Simulation summary

[optB88-vdW+U] Co2Ir2Sb4TeSe3 in P1, triclinic (remark: doubtful: it includes the strain energy of another functional's geometry): enthalpy of mixing ΔH_mix from the R3 end members Ir4Sb4TeSe3 and Co4Sb4TeSe3 = 2.937 meV atom⁻¹
[vdW-DF] CoIr3Sb4TeSe3 in R3, rhombohedral (remark: doubtful: it includes the strain energy of another functional's geometry): enthalpy of mixing ΔH_mix from the R3 end members Ir4Sb4TeSe3 and Co4Sb4TeSe3 = 8.358 meV atom⁻¹